First-principles data

| compound | system | functional | remark | result |
|---|---|---|---|---|
| β-Si3N4(0001) with 6.0 Si-H and 6.0 NH per nm² | reaction Si-H* + Ru(dmbd)(CO)3 → Si-Ru(CO)3(dmbd·H)* (Ru(dmbd)(CO)3 = tricarbonyl(2,3-dimethylbutadiene)ruthenium), 1.50 nm² cell | optB88-vdW//r²SCAN+rVV10 | r2SCAN+rVV10 missed its lab check on barriers | reaction barrier from the adsorbed state 2.04 eV; apparent activation energy relative to the separated reactants 1.28 eV |
| Ru(0001) (clean surface) | H2 adsorbed on a full inhibitor layer of butyltrihydroxysilane (bound by Si(nBu)(OH)3 → SiC4H11O3* + ½ H2; 5.1 per nm²), surface cell area 1.57 nm², p = 10 Pa | transition-state theory on r²SCAN+rVV10 | this method missed its lab check on layers' densities and losses | log10 θ_mol,eq (fractional, non-reactive) at 250 °C -8.2 |
| bare TiN(100) slab | reaction MoCl5 → MoCl4* + Cl* at a full inhibitor layer of 2,2,6,6-tetramethyl-3,5-heptanedione (enol) (bound by Hthd → C11H19O2* + ½ H2; 1.7 per nm²), less one molecule per cell,, surface cell area 1.78 nm², p = 10 Pa | transition-state theory on optB88-vdW//r²SCAN+rVV10 | not checked against measurements; its electronic state is in doubt; with estimated vibrations | Arrhenius activation energy at 400 °C, relative to the adsorbed state 0.85 eV; log10[k(400 °C)/s⁻¹] for the adsorbed precursor state reacting 6.8; log10 of the back-reaction rate constant in s⁻¹ at 400 °C 6.9; base-10 logarithm of the per-site forward rate in s⁻¹ at 400 °C, assuming no reverse reaction 4.1 |
| amorphous SiO₂ with 4.1 OH/nm² | reaction O-[C3H9Si]* + Cu(hfac)2 → O-Cu(hfac)* + [C3H9Si]hfac (Cu(hfac)2 = bis(hexafluoroacetylacetonato)copper) at a full inhibitor layer of (dimethylamino)trimethylsilane (bound by SiMe3(NMe2) + H* → SiC3H9* + C2H7N; 2.8 per nm²), slab cell with a surface area of 1.45 nm² | optB88-vdW//r²SCAN+rVV10 | not checked against measurements; crowded by its periodic images; one patch of a glass that a learned potential made; the slab has a lower form | reaction barrier from the adsorbed state 2.54 eV |
| amorphous HfO₂ with 6.7 OH/nm² | reaction O-H* + Hf(NO3)4 → O-Hf(NO3)3* + HNO3 at a full inhibitor layer of aniline (bound by aniline + OH* → C6H6N* + H2O; 4.2 per nm²), surface cell area 1.19 nm², p = 10 Pa | transition-state theory on r²SCAN+rVV10 | not checked against measurements; a surface atom is drawn up, over an unknown barrier; from a constrained structure, not a true saddle; one patch of a glass that a learned potential made; the top may be a constrained point on the way into the layer; with estimated vibrations | base-10 logarithm of the Arrhenius A factor for reaction from the adsorbed precursor state in s⁻¹ at 250 °C 10.1; log10[k(250 °C)/s⁻¹] for the adsorbed precursor state reacting -8.4 |
| W(110) (clean surface) | reaction Mo(C6H6)2 → C12H11Mo* + H* (by C-H scission) at a full inhibitor layer of butanethiol (bound by BuSH → C4H9S* + ½ H2; 6.1 per nm²), surface cell area 1.48 nm², p = 10 Pa | transition-state theory on rev-vdW-DF2//r²SCAN+rVV10 | not checked against measurements; a structure isn't fully relaxed; from a constrained structure, not a true saddle; the inhibitors move aside, over an unknown barrier; with estimated vibrations | log10 of the reaction probability per impingement at T = 250 °C -64.0 |
| amorphous Al₂O₃ with 7.2 OH/nm² | reaction [C2H5S2]* + MoCl5 → Cl* + [C2H5S2]MoCl4 at a full inhibitor layer of 1,2-ethanedithiol (bound by ethanedithiol + OH* → C2H5S2* + H2O; 2.7 per nm²), surface cell area 1.11 nm², p = 10 Pa | transition-state theory on r²SCAN+rVV10 | not checked against measurements; an unconfirmed saddle; one patch of a glass that a learned potential made; the separated products may be too high; the slab has a lower form; with estimated vibrations | log10(r_net / s⁻¹) per site at 250 °C, competing reactions neglected 4.1; log10(r_net / s⁻¹) per site at 400 °C, competing reactions neglected 4.1; log10(r_net / s⁻¹) per site at 550 °C, competing reactions neglected 4.0 |
| w-CoO(0001) with a bridging OH density of 5.7 × 10¹⁴ cm⁻² (Co native oxide model) | reaction [C6H6N]* + MoO2Cl2 → Cl* + [C6H6N]MoO2Cl at a full inhibitor layer of aniline (bound by aniline + OH* → C6H6N* + H2O; 3.6 per nm²), less one molecule per cell,, surface cell area 1.40 nm², p = 10 Pa | transition-state theory on rev-vdW-DF2//r²SCAN+rVV10 | not checked against measurements; an unconfirmed saddle; this method nearly closes the oxide's gap; with estimated vibrations | Arrhenius activation energy at 400 °C, relative to the adsorbed state 0.63 eV; log10[k(400 °C)/s⁻¹] for the adsorbed precursor state reacting 8.5; log10 of the back-reaction rate constant in s⁻¹ at 400 °C 11.1; log10 of the reaction probability per impingement at T = 400 °C 0.0 |
| Cu2O(100) with 5.6 bridging OH per nm² (a model of copper's native oxide), carrying the product of O-H* + Mo(NMe2)4 → O-Mo(NMe2)3* + HNMe2 | reaction Mo(NMe2)3* + H2 → MoH(NMe2)2* + HNMe2, slab cell with a surface area of 1.43 nm² | optB88-vdW//r²SCAN+rVV10 | not checked against measurements; a structure isn't fully relaxed | overall reaction energy, separated reactants to separated products 0.99 eV; product desorption energy 0.94 eV |
| OH-terminated hexagonal La₂O₃(0001) at a coverage of 10.0 OH nm⁻² | HfCl4 adsorbed on a full inhibitor layer of butanethiol (bound by BuSH + OH* → C4H9S* + H2O; 5.8 per nm²), surface cell area 1.20 nm², p = 10 Pa | transition-state theory on optB88-vdW//r²SCAN+rVV10 | not checked against measurements; the slab has a lower form; the surface has many forms, and lower ones may exist; with estimated vibrations | log10 θ_mol,eq (fractional, non-reactive) at 250 °C -8.9 |
| Cu(111) (clean surface) | bis(cyclopentadienyl)dimethylhafnium adsorbed on a full inhibitor layer of acetylacetone (enol) (bound by Hacac → C5H7O2* + ½ H2; 2.7 per nm²), less one molecule per cell,, slab cell with a surface area of 1.48 nm² | transition-state theory on r²SCAN+rVV10 | not checked against measurements; with estimated vibrations | Arrhenius E_a for molecular desorption at 250 °C 0.91 eV; log10 of the attempt frequency for molecular desorption in s⁻¹ at 250 °C 17.8; lg(k_des/s⁻¹), molecular desorption, T = 150 °C 6.9; lg(k_des/s⁻¹), molecular desorption, T = 250 °C 9.0; lg(k_des/s⁻¹), molecular desorption, T = 350 °C 10.4 |
| pristine NiSi(010) in the Pnma setting, where b is the smallest lattice parameter | reaction Hf(NEtMe)4 → HfC9H24N3* + C3H8N* (Hf(NEtMe)4 = tetrakis(ethylmethylamido)hafnium), slab cell with a surface area of 2.26 nm² | r²SCAN+rVV10 | not checked against measurements; the slab has a lower form | ΔE_rxn (separated reactants → adsorbed products) -3.70 eV |
| Mo(110), with half a layer of O in threefold hollows (2×1) | reaction Ru(tmm)(CO)3 → RuC6H6O2* + CO* (Ru(tmm)(CO)3 = tricarbonyl(trimethylenemethane)ruthenium), 1.12 nm² cell | RPBE//r²SCAN+rVV10 | not checked against measurements | ΔE_rxn (separated reactants → adsorbed products) 1.41 eV |
| Si₀.₅Ge₀.₅(100) surface with each dimer's Si bearing OH and its Ge bearing H, on alternate sides of the dimer row | reaction O-[C3H9Si]* + Ru(EtCp)2 → O-Ru(EtCp)* + [C3H9Si]EtCp (Ru(EtCp)2 = bis(ethylcyclopentadienyl)ruthenium) at a full inhibitor layer of (dimethylamino)trimethylsilane (bound by SiMe3(NMe2) + H* → SiC3H9* + C2H7N; 3.3 per nm²), surface cell area 1.22 nm², p = 10 Pa | transition-state theory on optB88-vdW//r²SCAN+rVV10 | not checked against measurements; from a constrained structure, not a true saddle; one random arrangement of the alloy; with estimated vibrations | log10[k(250 °C)/s⁻¹] for the adsorbed precursor state reacting -49.3 |
| amorphous WO₃ with 4.1 OH/nm² (model of the native oxide on W) | reaction Ru(chd)(CO)3 → Ru(chd)(CO)2* + CO (Ru(chd)(CO)3 = tricarbonyl(1,3-cyclohexadiene)ruthenium), surface cell area 1.46 nm², p = 10 Pa | transition-state theory on rev-vdW-DF2//r²SCAN+rVV10 | this method missed its lab check on sticking probabilities; a lower path may exist; one patch of a glass that a learned potential made | log10(r_net / s⁻¹) per site at 150 °C, competing reactions neglected -13.0; log10(r_net / s⁻¹) per site at 250 °C, competing reactions neglected -10.5; log10(r_net / s⁻¹) per site at 350 °C, competing reactions neglected -8.8; log10(r_net / s⁻¹) per site at 450 °C, competing reactions neglected -7.5 |